A15 Nb3Sn in Pm-3n, La substituting for Nb, 1 in 24 by DFT (LDA) (remark: doubtful: it includes the strain energy of another functional's geometry) → substitution energy 1.7 eV
Sc2FeAl4Ge2 in I4/mmm, (0 0 1) slab, 9.4 Å slab by DFT (r2SCAN) → mean distance to the nearest neighbour 2.581 Å, distance between the film's outermost nuclei 6.607 Å, shortest distance between two atoms 2.376 Å
Y2CuAl3 in Cm, (0 1 0) slab, 6.6 Å slab by DFT (r2SCAN) → theoretical band gap 0.0 eV
GeCr2VSe2S4 in P1 by DFT-PBEsol → density 4.769 g/cm³, mean distance to the nearest neighbour 2.377 Å, lattice constant a 6.139 Å, lattice constant b 6.156 Å, lattice constant c 6.435 Å, mean distance from Se to its 4 nearest neighbours 2.501 Å
RbSbS2 in P-1 by MACE-MPA-0 (machine-learned potential) → bulk modulus 14 GPa
NaCl-type gallium monoarsenide by DFT-PBEsol → bulk modulus 83 GPa; vs measured: GaAs (F-43m): bulk modulus = 74.7 GPa
VSn2TaTe7Se in Pm by rev-vdW-DF2 → density of states within about 0.4 eV of the Fermi level 0.546 states/eV per atom, energy of mixing from VSn2TaSe8 and VSn2TaTe8 in the P2/m structure 3.435 meV/atom
HfNb2Si2 in P4/mbm, (1 0 0) slab, 10.2 Å slab by MS0 (remark: doubtful: it includes the strain energy of another functional's geometry) → surface energy 2.7 J/m²
Ti2Ag in I4/mmm, tantalum-for-silver substitution (Ta_Ag), sublattice concentration 1/9 by r²SCAN+SOC (remark: doubtful: it includes the strain energy of another functional's geometry) → substitution energy 1.1 eV
PtIn2 in Fm-3m, mercury-for-indium substitution (Hg_In), sublattice concentration 1/16 by HSE03 → density of states within about 0.4 eV of the Fermi level 0.365 states/eV per atom
aluminum orthoniobate in P2 by MACE-MPA-0 (machine-learned potential) → bulk modulus 18 GPa
Sr2Te3Se in P1 by r²SCAN+D3(BJ) → theoretical band gap 0.0 eV